Simulation summary

When substitutional Cd on the In site (Cd_In) (site 1 of 2) in ordered In0.4Ga0.6As (Cm) (sublattice concentration 1/6) is calculated with vdW-DF-C09 (remark: doubtful: it includes the strain energy of another functional's geometry), the substitution energy is 0.73 eV. When substitutional W on the Nb site (W_Nb) (site 1 of 2) in ordered Na0.5Li0.5NbO3 (R3) (sublattice concentration 1/8) is calculated with WC (remark: doubtful: it includes the strain energy of another functional's geometry), the substitution energy is 2.18 eV. When Cr substituting for Nb in TaNbC2 (P4/mmm) (1 in 8) is calculated with vdW-DF-cx (remark: doubtful: it includes the strain energy of another functional's geometry), the substitution energy is 1.85 eV. When substitutional Mn on the Sc site (Mn_Sc) (site 2 of 2) in ordered ScAuSn0.5Ge0.5 (P-4m2) (sublattice concentration 1/8) is calculated with MACE-MPA-0 (machine-learned potential), the substitution energy is 2.35 eV. We ran GGA-PBE on substitutional S on the Br site (S_Br) in CuBrI (P-4m2) (sublattice concentration 1/8) (remark: doubtful: it includes the strain energy of another functional's geometry) and found that its substitution energy is 1.46 eV. We ran GGA-PBEsol on Na substituting for K (site 1 of 2) in KAuC2N2 (R-3) (1 in 6) (remark: doubtful: it includes the strain energy of another functional's geometry) and found that its substitution energy is 0.28 eV. We ran GGA-PBE on substitutional S on the N site (S_N) in rocksalt ZrN (Fm-3m) (sublattice concentration 1/16) (remark: doubtful: it includes the strain energy of another functional's geometry) and found that its substitution energy is 2.42 eV. When substitutional Al on the Ge site (Al_Ge) (4-fold site) in ordered Ge2.5Si0.5N4 (R-3m) (sublattice concentration 1/10) is calculated with SCAN (remark: doubtful: it includes the strain energy of another functional's geometry), the substitution energy is -1.19 eV. When substitutional Au on the Pt site (Au_Pt) in RuPtAl2 (Fm-3m) (sublattice concentration 1/8) is calculated with LAK (remark: doubtful: it includes the strain energy of another functional's geometry), the substitution energy is 2.60 eV. We ran r2SCAN+D3(BJ) on substitutional S on the Se site (S_Se) (site 1 of 4) in NbW2MoSe8 (Pmm2) (sublattice concentration 1/16) and found that its substitution energy is -0.47 eV. When substitutional N on the S site (N_S) (site 1 of 3) in Sn2PtS6 (P-3m1) (sublattice concentration 1/24) is calculated with LDA (remark: doubtful: it includes the strain energy of another functional's geometry), the substitution energy is 3.24 eV. When N substituting for C in ZrC (P63/mmc) (1 in 16) is calculated with SevenNet-l3i5 (machine-learned potential), the substitution energy is -2.55 eV. When substitutional N on the O site (N_O) (site 4 of 5) in La2Si2O7 (P21/m) (sublattice concentration 1/28) is calculated with GGA-PBEsol, the substitution energy is 5.60 eV. When substitutional Ge on the Si site (Ge_Si) in tetragonal WSi2 (sublattice concentration 1/18) is calculated with PET-OMat-S (machine-learned potential), the substitution energy is 0.74 eV. We ran PET-OMAD-S (machine-learned potential) on substitutional Si on the Ga site (Si_Ga) in θ-CuGa2 (P4/mmm) (sublattice concentration 1/16) and found that its substitution energy is 0.36 eV. When substitutional Cl on the O site (Cl_O) (12-fold site) in La2O3 (C2/m) (biaxial ε_∥ = -4.5% on (11-20), doping level 1/15) is calculated with PBEsol+D3 (remark: doubtful: it includes the strain energy of another functional's geometry), the substitution energy is 3.70 eV.